MgCdTe2 (space group I-42d, no. 122) by evGW0 from r2SCAN -> evGW0 direct band gap 3.07 eV
CdHSF (space group Pmn21) by evGW0 from r2SCAN -> evGW0 direct band gap 3.50 eV
Tl4SiCS6 (space group P-1) by evGW0 from r2SCAN -> evGW0 direct band gap 2.90 eV
LiC32O4N2H33 (space group P1) by evGW0 from r2SCAN -> evGW0 direct band gap 4.82 eV
WMoTe4 (space group Pm, no. 6) by evGW0 from r2SCAN -> evGW0 direct band gap 1.31 eV
In6WO12 (space group R-3, no. 148) by evGW0 from r2SCAN -> evGW0 direct band gap 4.08 eV
spinel Na2WO4 by evGW0 from r2SCAN -> evGW0 direct band gap 8.17 eV
rock-salt CaO (space group Fm-3m) by evGW0 from r2SCAN -> evGW0 direct band gap 7.28 eV [experiment: smallest direct gap 6.88 eV (NaCl type, single crystal, 2 K, direct gap at X point)]